[MS0] Ta4Pd5Au (Cmmm): D(E) averaged from about 0.2 eV below to about 0.2 eV above E_F = 0.575 states/eV per atom
[HSE] Ti3MoRu4 (Pmmm): D(E) averaged from about 0.2 eV below to about 0.2 eV above E_F = 0.465 states/eV per atom
[PET-OMat-S (machine-learned potential)] Ag2CuGeTe4 (I-42m): lowest q = 0 optical phonon frequency ν_opt (minus sign if imaginary) = 42.71 cm⁻¹
[r²SCAN] GaAlBAs3 (P3m1), +3% biaxial strain in the (0001) plane, other dimensions held: average nearest-neighbor distance = 2.307 Å, shortest As–neighbor distance in the first coordination shell = 2.089 Å, d_max from As to its first coordination shell = 2.466 Å
[r²SCAN] rhombohedral aluminum carbide, -1% [1-100] uniaxial strain: lowest q = 0 optical phonon frequency ν_opt (minus sign if imaginary) = 178.5 cm⁻¹, mean phonon thermal conductivity κ_ph at a temperature of 300 K = 29.98 W m-1 K-1, phonon thermal conductivity perpendicular to the c-axis at 300 K = 30.94 W m-1 K-1, κ_ph ∥ c at 300 K = 28.05 W m-1 K-1, mean phonon thermal conductivity κ_ph at 300 K, excluding phonon-isotope scattering = 30.03 W m-1 K-1
[DFT-LDA] ordered Sb2Se2Te0.5S0.5 (P2/m) (remark: doubtful: the gap is so narrow that the bands may be crossed or inverted): calculated minimum direct energy gap = 0.046 eV
[r²SCAN] Co4Mn3NiB4 (Amm2) (remark: doubtful): magnetic moment per atom = 0.88 Bohr magnetons per atom
[GGA-PBEsol] Ni3Rh (Pm-3m): magnetic moment per atom = 0.64 Bohr magnetons per atom
[HSE] Ca2OTe (P4/nmm): calculated band gap E_g = 2.79 eV
[TPSS] Mo4WRu (P4/mmm), at the lattice parameters of Ta4WRu: calculated band gap E_g = 0.00 eV
[r²SCAN] Y6SbAs3Se2 (C2): cell length a = 7.188 Å, cell length b = 12.47 Å, unit-cell edge length c = 7.180 Å, ρ = 5.678 g cm⁻³, average nearest-neighbor distance = 2.888 Å, lattice angle β of the conventional cell = 109.4 degrees
[r²SCAN] CdZn5SSe5 (Cm): conduction-band effective mass = 0.13 m_0
[PET-MAD-S 1.6 (machine-learned potential)] Al4N3Sb (Pmm2), at the lattice parameters of Al4N3As: lowest q = 0 optical phonon frequency ν_opt (minus sign if imaginary) = 117.3 cm⁻¹
[PBE0] YTlGeI6 (P312): calculated minimum direct energy gap = 4.227 eV
[HSE] MoW3C4 (Cm): D(E) averaged from about 0.4 eV below to about 0.4 eV above E_F = 0.359 states/eV per atom, shear modulus (VRH average) = 100.2 GPa, modulus of elasticity (Hill average) = 259.1 GPa, highest Γ-point phonon frequency of the simulation cell = 703.6 cm⁻¹, ΔH_mix relative to WC (Cmcm) and MoC (Cmcm) = -3.110 meV atom⁻¹, Poisson's ratio from the Hill-averaged bulk and shear moduli = 0.293
[GGA-PBEsol] SrNi2As2 (P-3m1): ρ(300 K) = 17.3 uOhm cm
[GGA-PBEsol] CuNi3Al4 (Cmmm): cell volume per atom = 12.0 Å³ per atom
[revTPSS] ZrVSi (P4/nmm): D(E) averaged from about 0.2 eV below to about 0.2 eV above E_F = 0.490 states/eV per atom
[PET-OMat-S (machine-learned potential)] HfScIn (P4/nmm): cell volume per atom = 23.8 Å³ per atom
[GGA-PBEsol] In3AlGa2P6 (C2/m): transverse acoustic velocity v_T in polycrystalline form = 2.386 km/s, Debye temperature from elastic constants = 303.2 K
[r²SCAN] KNa2Au3SbP (R3m), biaxial ε_∥ = +1.6%, (0001) plane: relative change in the (0001) interplanar spacing = -1.256 %
[HSEsol] Mg2Pd2Al (Immm), +1.5% [001] uniaxial strain: cell volume per atom = 17.2 Å³ per atom
[HSE] ScCoFeGe2 (I-4m2), biaxial ε_∥ = -0.75%, (001) plane (remark: without LO-TO splitting): ω_max(Γ) = 368 cm⁻¹
[MACE-MPA-0 (machine-learned potential)] IrPtAl2 (P4/mmm): shear modulus (VRH average) = 85.35 GPa, modulus of elasticity (Hill average) = 229.5 GPa, elastic stiffness c11 = 347.2 GPa, elastic stiffness c12 = 169.4 GPa, elastic stiffness c13 = 210.2 GPa, elastic stiffness c33 = 342.1 GPa